Calculated properties

Calculations on the 197Au Mössbauer resonance in monoclinic Cs2Au2Cd3 in C2/m with DFT-r2SCAN yield an Au Mössbauer ΔE_Q of 2.89 mm/s, an EFG tensor eigenvalue V_zz for Au of 27.1 ×10²¹ V/m² and a η_Q(Au) of 0.19.
With DFT-r2SCAN, we obtain for tetragonal Ni5IrZn4 in P4/mmm an EFG tensor eigenvalue V_zz for Ir of 1.54 ×10²¹ V/m², a η_Q(Ir) of 0.00, a magnitude of e²qQ/h at the Ir site of 30.5 MHz and a max. NQR freq. (Ir) of 15.2 MHz.
Calculations on a barium self-interstitial in trigonal BaZnO2 (barium zincate) in P3121 (at the chemical potential limit most favorable to the defect) with r2SCAN with HSE06 band edges (remark: further charges may be stable) yield a formation energy for E_F in the middle of the band gap of 1.98 eV.
With r2SCAN shifted to the HSE06 gap, we obtain for monoclinic AgMgPdF6 in C2/c a n at 589 nm of 1.44, a birefringence in the long-wavelength limit of 0.281 and an optical birefringence at 589 nm of 0.985.
Calculations on hexagonal ScMn3Si2 in P6/mmm with r2SCAN with spin–orbit coupling yield a magnetic anisotropy constant K of 0.24 MJ/m³ and a magnetic anisotropy energy (MAE) of 0.045 meV per magnetic atom.
Calculations on hexagonal NaBeSb in P63/mmc with HSE06 with spin–orbit coupling yield a σ/τ (undoped, 600 K) of 4.8e-05 ×10¹⁸ per Ω m s.
With DFT-r2SCAN, we obtain for orthorhombic Pd3Au2In8 in Cmmm an EFG tensor eigenvalue V_zz for Au of 5.31 ×10²¹ V/m², a η_Q(Au) of 0.13, a magnitude of e²qQ/h at the Au site of 70.3 MHz and a max. NQR freq. (Au) of 35.2 MHz.
With DFT-r2SCAN, we obtain for trigonal RhIrAsO6 in P-31c a DOS(E_F) (with SOC) of 0.31 per eV per atom.
Calculations on trigonal In4Sb2S9 in P-3c1 with HSE06 with spin–orbit coupling yield an intrinsic σ/τ along the a axis at 900 K of 0.0021 ×10¹⁸ per Ω m s and a σ_c/τ (undoped, 900 K) of 0.0034 ×10¹⁸ per Ω m s.
Calculations on tetragonal Mg3TiIr4 in P4/mmm with DFT-r2SCAN yield an EFG tensor eigenvalue V_zz for Ir of -4.40 ×10²¹ V/m² and a η_Q(Ir) of 0.05.
Calculations on a mercury self-interstitial in tetragonal ordered Mg0.5Hg0.5Te in I-42d (at the chemical potential limit most favorable to the defect) with r2SCAN+rVV10 with HSE06 band edges (remark: further charges may be stable) yield a defect formation energy of the +2 charge state for E_F at the valence band edge of -0.55 eV and a defect formation energy of the 0 charge state for E_F at the valence band edge of 1.33 eV.
With HSE06 with spin–orbit coupling, we obtain for electrons in Sc2GeO5 in C2/c a maximum S²σ/τ at 300 K for abs(S) ≥ 100 μV/K of 4.0 ×10¹⁰ W/(m K² s).